Computed values

1. Ti2AlN in P63/mmc, Co substitutional on Al (Co_Al), site fraction 1/8: HSE06 (remark: doubtful: it includes the strain energy of another functional's geometry) substitution energy 2.06 eV
2. MgCrO3 in R-3, Sc substituting for Cr, 1 in 8: PBEsol substitution energy -3.35 eV
3. SrCo2Al9 in P6/mmm, Ni substituting for Co, 1 in 4: PET-OMat-S (machine-learned potential) substitution energy 0.05 eV
4. Sc2PBi in R-3m, Hf substitutional on Sc (Hf_Sc), site fraction 1/14: optB88-vdW (remark: doubtful: it includes the strain energy of another functional's geometry) substitution energy 0.75 eV
5. rock-salt magnesium selenide in Fm-3m, Lu substitutional on Mg (Lu_Mg), site fraction 1/27: vdW-DF-cx (remark: doubtful: it includes the strain energy of another functional's geometry) substitution energy -0.37 eV
6. Pb2CdSnTe4 in P4mm, P substitutional on Te (P_Te) (next to 1 Cd, 1 Pb and 4 Sn), site fraction 1/16: LDA substitution energy 1.23 eV
7. LaCoGa6 in P4/mmm, Ge substitutional on Ga (Ge_Ga) (next to 2 Co and 3 Ga), site fraction 1/24: LDA (remark: doubtful: it includes the strain energy of another functional's geometry) substitution energy 0.21 eV
8. Cs2Li4AsSb in Pmm2, Zn substitutional on Li (Zn_Li) (next to 1 As, 3 Li and 2 Sb), site fraction 1/16: PBEsol (remark: doubtful) substitution energy 1.18 eV
9. Sr2Pt5Ag5 in Pmmm, Li substituting for Ag (12-fold site), 1 in 10: SOGGA (remark: doubtful: it includes the strain energy of another functional's geometry) substitution energy -0.54 eV
10. La6Ir2CoAu in R3, Rh substituting for Ir (next to 1 Au and 6 La), 1 in 6: PBEsol substitution energy 0.07 eV
11. NbPd14Zn in P4/mmm, In substitutional on Pd (In_Pd) (site 1 of 5), site fraction 1/28: r2SCAN substitution energy -1.84 eV
12. Zn5SSe2Te2 in I-4m2, Al substitutional on Zn (Al_Zn) (next to 4 Te), site fraction 1/15: PBEsol substitution energy 1.29 eV
13. Pt3B in P6322, Se substituting for B, 1 in 6: HSE06 (remark: doubtful: it includes the strain energy of another functional's geometry) substitution energy 2.35 eV
14. IrAg2Zn8 in Immm, Au substitutional on Ag (Au_Ag), site fraction 1/8: PET-OMAD-S (machine-learned potential) substitution energy -0.53 eV
15. Ca2Rh3Ni in R-3m, Pt substituting for Ni, 1 in 4: AM05 (remark: doubtful: it includes the strain energy of another functional's geometry) substitution energy -1.13 eV
16. zinc-blende GaP in F-43m, Mo substituting for Ga, 1 in 16: r2SCAN substitution energy 2.42 eV